Simulation summary

Q: What does optB88-vdW give for neutral Sn(Ge) (next to 6 Se) in trigonal ordered Sn0.5Ge0.5S0.75Se1.25 in No. 156 (36-atom supercell, referenced to the pure elements)?
A: The formation enthalpy is -0.61 eV.

Q: What does r2SCAN give for Sb(Nb) in WC-type NbN (1 of 18 replaced)?
A: The a-axis length is 2.958 Å, the unit cell dimension c is 2.901 Å, the average of the 6 shortest interatomic distances from the doping site is 2.386 Å and the change in average atomic volume is 1.239 %.

Q: What does PBEsol give for orthorhombic GeSi11 in No. 42?
A: The theoretical E_gap (HOMO-LUMO) is 0.117 eV.

Task: estimate the HISS result for Ga8Te3Se5 in Cm.
Answer: theoretical E_g (direct) 1.714 eV